Computed values

compound & space group & case & method & remark & result \\
\hline
amorphous SiO2 with 4.1×10¹⁴ OH/cm² & - & reaction [C6H4N3]* + HfCp(NMe2)3 → NMe2* + [C6H4N3]Hf(C5H5)(NMe2)2 (HfCp(NMe2)3 = (cyclopentadienyl)tris(dimethylamido)hafnium) at a full inhibitor layer of benzotriazole (bound by benzotriazole + OH* → C6H4N3* + H2O; 2.1 per nm²), less one molecule per cell,, A = 1.45 nm² per cell & HSE06-D3(BJ)//r²SCAN+rVV10 & not checked against measurements; an unconfirmed saddle; one patch of a glass that a learned potential made; the reference layer relaxed to a lower form; the slab has a lower form & transition-state energy (relative to the separated reactants) -0.18 eV; activation barrier (from the adsorbed state) 0.83 eV \\
aqueous [Ni(HO2)2(H2O)4] & - & octahedral, triplet, ligand bound by 2 O, protonated at O ×2; ligand, in any protonation state: peroxide & B3LYP-D4/C-PCM with no outer waters & - & O-H bond length of the most positive H 0.971 Å; zero-point energy 346.8 kJ/mol; coordination number of Ni 6 \\
zinc-blende gallium monoarsenide & F-43m & F dopant on an As site, charge +1, spin 1/2, about Cs symmetry, nucleus: Ga with 4 As at 2.45 to 2.47 Å, 4.06 Å from the atom with the most spin & DD-PBE0 on HSE06 geometries & this charge is never the stable one; the isotropic part lacks core polarization & isotropic ⁶⁹Ga hyperfine coupling a 100 MHz; axial ⁶⁹Ga hyperfine coupling b (A∥ = a + 2b) 4.65 MHz \\
amorphous InGaZnO4 with a low mass density of 5.24 g cm⁻³ & - & In atom (bonded to 5 O; to 6 O without the defect; 3.53 Å from the defect) at interstitial H (charge -1; as H on metal; nearest metals In at 1.7 Å, Ga at 2.7 Å, Zn at 3.0 Å, Zn at 3.3 Å and Ga at 3.5 Å) & LAK on r²SCAN geometries & such values missed their lab check, which had only other elements; a learned potential made the glass; usually not the lowest form at this charge & quadrupole coupling C_Q of ¹¹⁵In -189 MHz \\
D024 HfPt3 & - & crystal structure from r2SCAN & r²SCAN with spin–orbit coupling & - & product ρλ of resistivity and mean free path (constant mean free path, along a) 119 ×10⁻¹⁶ Ω m²; product ρλ of resistivity and mean free path (constant mean free path, along c) 54.9 ×10⁻¹⁶ Ω m²; product ρλ of resistivity and mean free path (constant mean free path, from the conductivity's mean over directions) 85.5 ×10⁻¹⁶ Ω m² \\
HCHO(ads) → HCO(ads) + H(ads) on MeCp-covered Ir(111) (1.9 MeCp/nm²) & - & in-plane cell area 1.61 nm² & harmonic transition-state theory on RPBE//rev-vdW-DF2 & any barrier to entering the layer is left out; the saddle is mainly another motion than the bond's breaking & log10 of the reaction probability per collision from the gas (300 °C, if the layer doesn't block it) -5.0 \\
amorphous multicomponent oxide with In, Ga and Zn cations in a mole ratio of 1:2:1 & - & Ga atom (bonded to 4 O; 3.73 Å from the defect) at interstitial H (charge -1; as H on metal; nearest metals Zn at 1.8 Å, In at 1.9 Å, Zn at 2.8 Å, Ga at 3.0 Å and Zn at 3.2 Å) & LAK on r²SCAN geometries & such values missed their lab check; a learned potential made the glass; usually not the lowest form at this charge; includes a lasting rearrangement of the glass & quadrupole coupling C_Q of ⁷¹Ga 18.0 MHz \\
clean (110) surface of tungsten & - & reaction [C4H10O3P]H* + Hf(NMe2)4 → [C4H10O3P]Hf(NMe2)3* + HNMe2 (Hf(NMe2)4 = tetrakis(dimethylamido)hafnium) at a full inhibitor layer of butylphosphonic acid (bound by BuPO3H2 → PC4H10O3* + ½ H2; 5.4 per nm²), less one molecule per cell,, surface cell area 1.48 nm², p = 10 Pa & transition-state theory on optB88-vdW//r²SCAN+rVV10 & not checked against measurements; a chelated product may be lower; a product has no bond to the surface, and might desorb; other bonds change too; the reference layer relaxed to a lower form; with estimated vibrations & log10 of the net rate per site in s⁻¹, ignoring competing reactions (150 °C) -12.0; log10 of the net rate per site in s⁻¹, ignoring competing reactions (250 °C) -11.0; log10 of the net rate per site in s⁻¹, ignoring competing reactions (350 °C) -10.3 \\
clean Si(001)-2×1 at an in-plane strain of +1.5% & - & reaction SiH3CH3(g) → SiH2CH3* + H* (dissociative adsorption) at the two atoms of one dimer (bare Si and bare Si), A = 2.44 nm² per surface cell & r²SCAN+rVV10 & - & length of the new Si-Si bond in the product 2.34 Å; length of the new H-Si bond in the product 1.49 Å \\
pristine rhodium (111) substrate & - & C atom (bonded to H, C and 2 Co) of intact adsorbed dicobalt hexacarbonyl tert-butylacetylene, θ = 1.01 nm⁻² & r²SCAN ΔSCF on r²SCAN+rVV10 geometries & not checked against measurements; at best metastable, as a reacted form is lower & core-level C 1s binding-energy shift (relative to C bonded to H, C and 2 Co in gaseous CCTBA, after adding the adsorbate-free surface's work function) -1.53 eV; initial-state part of the C 1s shift (relative to C bonded to H, C and 2 Co in gaseous CCTBA, after adding the adsorbate-free surface's work function) 0.55 eV; final-state (screening) part of the C 1s shift (relative to C bonded to H, C and 2 Co in gaseous CCTBA, after adding the adsorbate-free surface's work function) -2.08 eV \\
B20 ruthenium monosilicide & - & I dopant on a Si site & r²SCAN with HSE06 band edges & an unsure finite-size correction; this method missed its lab check on levels & zero phonon line (electron capture at charge +3) 0.39 eV; relaxation energy (electron capture at charge +3) 0.02 eV; emission width at 300 K (electron capture at charge +3) 0.07 eV \\
amorphous oxide of In and Ga in the atomic ratio 1:2 & - & O atom (neighbours Ga at 1.82 Å (which has 4 O), Ga at 1.83 Å (4 O), In at 2.20 Å (4 O); 3.16 Å from the defect) at an O vacancy (charge +1; the missing O was bonded to 1 In and 2 Ga; nearest metals In at 2.1 Å, Ga at 2.3 Å, Ga at 2.4 Å, In at 3.1 Å and Ga at 3.5 Å) & DFT-r2SCAN & not checked against measurements; a learned potential made the glass; this form is never the stable one in HSE06 & isotropic ¹⁷O hyperfine coupling -70.0 MHz; principal ¹⁷O hyperfine value (smallest in size) -61.2 MHz; principal ¹⁷O hyperfine value (middle in size) -61.2 MHz; principal ¹⁷O hyperfine value (largest in size) -87.7 MHz \\
selenium–tin neutral-atom pair in isolation & - & vs. Ecm, classical scattering on the repulsive part of V(r), lowest state found & scalar-relativistic MP2 & not checked against measurements & momentum-transfer cross section (at 100 eV) 4.74 Å²; momentum-transfer cross section (at 300 eV) 3.04 Å² \\
atomic H coadsorbed with 12.6 preadsorbed O atoms per nm² on Ru(0001) & - & in-plane cell area 1.59 nm² & optB88-vdW//rev-vdW-DF2 & the same calculation in rev-vdW-DF2 missed its lab check on clean surfaces & formation energy (against H2(g)) -0.05 eV \\
GeH4 adsorbed on fluorinated β-Ga2O3(010), with 2.9 terminal F and 8.7 bridging F per nm² & - & coverage 0.73 per nm², intact & r²SCAN+rVV10 & the surface is metastable, as it has a lower form & deformation energy of the surface 0.21 eV; deformation energy of the adsorbate 0.10 eV; interaction energy of the deformed adsorbate and surface -0.97 eV; nonlocal dispersion term of the adsorption energy -0.18 eV; zero-point energy change on adsorption 0.06 eV; highest harmonic wavenumber of the adsorbate 2237 cm-1 \\
monoclinic hafnium dioxide & - & Si dopant on a Hf site paired with an O vacancy defect, charge +1, spin 1/2, on the O site with 3 Hf at a mean 2.08 Å, about C1 symmetry, nucleus: Hf with 7 O at 2.02 to 2.36 Å, 3.46 Å from the atom with the most spin & DFT-HSE06 & hardly checked against measurements for such a metal; this charge is never the stable one; the orbital term is left out, and may be large; the isotropic part lacks core polarization & principal ¹⁷⁷Hf hyperfine value (smallest in size) 10.7 MHz; principal ¹⁷⁷Hf hyperfine value (middle in size) 11.1 MHz; principal ¹⁷⁷Hf hyperfine value (largest in size) 11.8 MHz \\
cubic indium sesquioxide & - & interstitial Au atom, Δμi = 0 for all elements, relative to the elemental phases & rev-vdW-DF2 with HSE06 band edges & a lower state may be missing; not checked against measurements & formation energy with Fermi level in mid gap 3.23 eV; most stable charge with Fermi level in mid gap 1 e \\
bulk wurtzite AlN & - & stress-free & r²SCAN+rVV10 & not checked against measurements & calculated band gap 4.93 eV \\
*CH3CH → *CH3C + *H on NiSi2(111) (Si-terminated) & - & - & harmonic transition-state theory on rev-vdW-DF2 & this method missed its lab check on barriers & log10 of the forward rate constant in s⁻¹ (200 °C) -1.9; log10 of the forward rate constant in s⁻¹ (300 °C) 0.7; log10 of the forward rate constant in s⁻¹ (400 °C) 2.6; log10 of the backward rate constant in s⁻¹ (300 °C, per site at unit coverages) 4.8 \\
Br adatom on Al-terminated Al3Ta(110) & - & - & rev-vdW-DF2 & - & shortest bond from adsorbate Br to surface Al 2.58 Å \\
Nd-doped rutile TiO2 with 1 Nd replacing Ti and 1 interstitial H per 8 formula units & - & lowest-energy arrangement identified, unstressed, P1, a ≤ b in the ideal rutile setting, single-domain constant-strain response at 0 K & r²SCAN+rVV10 with PBEsol's Born charges and ε∞ & this method missed its lab check; the rutile cell is partly reconstructed; the cell is polar, so this may be a frozen ferroelectric's response; undoped rutile TiO2 comes out much too soft & permittivity between fields of ±1 MV/cm (along c) 56.1; polarization induced by 1 MV/cm (along c, in the stiffer sense) 4.87 μC/cm²; energy density stored at 1 MV/cm (along c, in the stiffer sense) 2.41 J/cm³; polarization induced by 1 MV/cm (along c, in the softer sense) 4.89 μC/cm²; energy density stored at 1 MV/cm (along c, in the softer sense) 2.43 J/cm³ \\
gaseous TiCpH & - & name: (cyclopentadienyl)hydridotitanium & B2GP-PLYP-D3(BJ)//ωB97X-D3(BJ) & not checked against measurements & vertical ionization energy 6.63 eV; adiabatic ionization energy 6.59 eV; vertical electron affinity 0.15 eV \\
antiparallel bilayer PtSe2 sliding from AbC AcB to AbC BaC stacking & - & biaxially strained by -4%, stacking written from the bottom layer up, anion sites capitalized & DFT (LDA) & not checked against measurements & 2D elastic constant C11 of one layer 77.1 N/m; 2D elastic constant C12 of one layer 28.0 N/m \\
CH3C adsorbed on Cu(111) & - & in-plane cell area 0.9 nm² & RPBE//rev-vdW-DF2 & - & mean formation energy per adsorbate (7.8 per nm², against CH4(g) and H2(g)) 3.78 eV; mean formation energy per adsorbate (8.9 per nm², against CH4(g) and H2(g)) 3.92 eV \\